DFT results

B trapped at a vacancy of Al in AlTiN₂ (space group I4₁/amd, tetragonal) was studied in PBEsol on rescaled r²SCAN geometries (remark: not checked against measurements; the lone vacancy reconstructs, with one Ti atom moved from its own site to a site of Al), where its log10 of the vacancy concentration per host atom required to trap 50% of the B at 100 °C equals -56.4, its log10 of the vacancy concentration per host atom required to trap 50% of the B at 400 °C equals -31.3 and its log10 of the vacancy concentration per host atom required to trap 50% of the B at 800 °C equals -19.7.
Within r2SCAN, B trapped at a vacancy of Ta in AlTa₂C (space group P6₃/mmc, hexagonal) (remark: not checked against measurements; the lowest interstitial has a host atom off its site, which may take a high barrier to reach; in the undisturbed crystal it would dissolve less, bind to vacancies more strongly and perhaps move faster; a site further from the vacancy may bind it more) is found to have a log10 of the vacancy concentration per host atom required to trap 50% of the B at 100 °C of -2.1, a log10 of the vacancy concentration per host atom required to trap 50% of the B at 400 °C of -1.8 and a log10 of the vacancy concentration per host atom required to trap 50% of the B at 800 °C of -1.6.
Within PBEsol on rescaled r²SCAN geometries, B trapped at a vacancy of Ti in titanium disilicide (TiSi₂) (space group Cmcm, orthorhombic) (remark: not checked against measurements) is found to have a log10 of the vacancy concentration per host atom required to trap 50% of the B at 100 °C of -14.8, a log10 of the vacancy concentration per host atom required to trap 50% of the B at 400 °C of -8.9 and a log10 of the vacancy concentration per host atom required to trap 50% of the B at 800 °C of -6.1.